Simulation summary

polar orthorhombic (Pca21) HfO2 with Mg on 3.12% of the cation sites and compensating vacancies on 1.56% of the O sites, clamped to the polar phase's (001) plane at +3% biaxial strain, in its own lowest orientation, one quasi-random Hf31MgO63 cell
functional: DFT-PBEsol
remark: not checked against measurements
calculated band gap (counting any defect levels): 3.84 eV

the aqueous cleavage of the Si-C bond of Si(OSiH3)2(OH)-CH3 (a cluster model of a low-k organosilicate) by water, 3 further explicit waters, in pure water, an alternative to the lowest path found, direct path with no adduct
functional: LC-ωPBE-D3(BJ)/SMD//B3LYP-D4
remark: this method missed its lab check
activation free energy at 25 °C (largest rise from the reactants or any earlier minimum): 209.2 kJ mol⁻¹

atomic C on the Rh(111) surface, 1.8 C atoms/nm², most stable site
functional: rev-vdW-DF2
largest host-lattice atomic displacement u_max: 0.10 Å
elastic strain energy stored in the host lattice: 0.18 eV

freestanding 2H-phase MoS2 monolayer with one S atom replaced by N under 2% in-plane biaxial compression
functional: rev-vdW-DF2
q at E_F = E_VBM + E_g/2: -1 e

C substituted for one Ta atom 0.6 Å beneath the N-terminated (10-11) surface of ε-TaN, relaxed C position: off-site
functional: r²SCAN+rVV10 on rescaled rev-vdW-DF2 geometries
remark: the same calculation in rev-vdW-DF2 missed its lab check on pure metals; reference state: metastable, as a structure with a displaced host atom lies over 1 eV lower
energy change on moving the impurity to this site from an equivalent site 3.7 Å below the surface: -4.87 eV

a-SiO2 with 4.1 surface OH sites per nm², band of the antisymmetric deformation of CH3 bonded to Si (6 modes per cell) at the reacting site after the step O-H* + SiMe3(OEt) → O-SiMe3* + EtOH, simulation cell of 1.5 nm²
functional: r²SCAN+rVV10
remark: such values missed their lab check in r2SCAN+rVV10; one small patch, and a learned potential made the glass; the product may have lower forms
position of the band's lowest-lying mode in the harmonic approximation: 1428 cm^-1
position of the band's highest-lying mode in the harmonic approximation: 1453 cm^-1

the gas-phase reaction HfCp(OMe)3 → HfCp(OMe)2 + OMe
functional: a collision-limit estimate on ωB97M(2)//PBE0-D3(BJ)
remark: not checked against measurements
common logarithm of an upper bound on the high-pressure-limit rate constant in s⁻¹ at 200 °C: -32.4
common logarithm of an upper bound on the high-pressure-limit rate constant in s⁻¹ at 300 °C: -23.4
common logarithm of an upper bound on the high-pressure-limit rate constant in s⁻¹ at 400 °C: -17.0

polar orthorhombic (Pca21) ZrO2 with Er on 6.25% of the cation sites and compensating vacancies on 1.56% of the O sites, (111) film at 0% biaxial strain, one quasi-random Zr30Er2O63 cell, single domain, axis 1 the long one and 3 along the polarization as counted from fluorite
functional: DFT-PBEsol
remark: not checked against measurements
elastic modulus C11: 349 GPa
elastic modulus C22: 364 GPa
elastic modulus C33: 361 GPa
elastic modulus C23: 125 GPa
elastic modulus C13: 113 GPa
elastic modulus C12: 144 GPa

gas-phase dissociative ionization e⁻ + EtPO3H2 → CH2P(O)(OH)2 + CH3⁺ + 2 e⁻, parent molecule: ethylphosphonic acid
functional: r²SCAN-D4//ωB97X-D3(BJ)
remark: not checked against measurements
thermochemical threshold at 0 K: 13.63 eV

unsupported 8-cation-layer (011) slab cleaved from ferroelectric o-HfO2 (Pca21), polar axis along c, 4 H2O adsorbed on each surface per 37 Å² cell
functional: r²SCAN+rVV10
remark: not checked against measurements
mean bond distance from O to its 3 nearest-neighbor cations at the surface the polarization points away from: 2.06 Å
average Bader charge of O bonded to 3 cations at the negative polar face: -1.27 e
average M–OH bond length for OH attached to 1 metal center at the P− surface: 2.06 Å
⟨q_Bader⟩ for OH coordinated by 1 cation on the negative polar face: -0.67 e
mean distance from OH to its 2 neighboring cations at the surface with negative polarization charge: 2.15 Å
mean atoms-in-molecules (AIM) charge of OH shared by 2 cations on the negatively poled face: -0.69 e

CoSi2 [Fm-3m], randomly placed P atoms on Si sites, 5.8 per 100 lattice sites, or 9% of the Si sites
functional: r²SCAN on PBEsol geometries
approximate Co share of the projected DOS at the Fermi level: 78 %
approximate Si share of the projected DOS at the Fermi level: 20 %
approximate P share of the projected DOS at the Fermi level: 2 %

extra lithium atom in fluorosilicate glass (SiOF) with F content of 7%, in charge state +1, E_F = (E_VBM + E_CBM)/2, averaged over the most favourable site per cell
functional: HSE06 on r²SCAN geometries
remark: not checked against measurements; the glass is a bond-switching model
dissolution energy with respect to a free Li atom: -3.72 eV